Compound	Case	Method	Remark	Mixing energy relative to isostructural BiSbI₆ and BiSbBr₆ sheets [meV/atom]
BiSbI2Br4	sheet	DFT-LDA	doubtful: it includes the strain energy of another functional's geometry	2.306
BiSbI₃Br₃	two-dimensional crystal	GGA-PBE	doubtful: the cell and its end members may not have kept one structure	2.150